## 2 F at a regular As–As bond near the interface of Al2O3 on GaAs(001) with an As-terminated surface, 1.0 Å into the GaAs from interface 1, the upper As-terminated (001) face of GaAs against Al2O3
HISS results
remark: one site in one model; shallow levels aren't counted; the passivant doesn't stay bonded at the defect; the defect moves or rebonds away from this site
charge state stable throughout the band gap of GaAs: -2 e